1. HfWSi2C4 (P3m1, trigonal): r2SCAN meta-GGA formation energy per atom 0.01 eV per atom
2. MgLu3C (Pm-3m, cubic): r2SCAN-L formation energy per atom -0.32 eV per atom
3. SiSn (I212121): DFT-LDA formation energy per atom 0.12 eV per atom
4. LaRh2Zn4 (I4/mmm, tetragonal): HSE06 hybrid DFT formation energy per atom -0.46 eV per atom
5. Hf2ZrMoN4 (Pmmm, orthorhombic): SevenNet-l3i5 (machine-learned potential) formation energy per atom -1.37 eV per atom
6. Zn4Se3Te (I-42m, tetragonal): r2SCAN+D4 formation energy per atom -0.75 eV per atom
7. Ga2Al2B3Sb7 (I-4m2, tetragonal): r2SCAN meta-GGA formation energy per atom 0.15 eV per atom
8. V4ZnAlC2 (P-6m2, hexagonal): WC (remark: doubtful: it includes the strain energy of another functional's geometry) formation energy per atom -0.51 eV per atom
9. V7Cr (P-4m2): r2SCAN meta-GGA formation energy per atom 0.08 eV per atom
10. YRu2P2 (I4/mmm, tetragonal): MS-PBEl formation energy per atom -1.03 eV per atom
11. GaAl2BN4 (Pm, monoclinic): RPA@r2SCAN formation energy per atom -1.07 eV per atom
12. PbB2HfSe6 (R-3, rhombohedral): HSE06 hybrid DFT formation energy per atom -0.52 eV per atom
13. Au2HPS4 (P1, triclinic): r2SCAN+SOC formation energy per atom -0.16 eV per atom
14. MgHg4STe4 (Imm2): MACE-MPA-0 (machine-learned potential) formation energy per atom -0.35 eV per atom
15. Cs2PdTe2 (Immm, orthorhombic): mBEEF formation energy per atom -1.01 eV per atom
16. ZrTiSi4 (Amm2, orthorhombic): DFT (PBEsol) formation energy per atom -0.71 eV per atom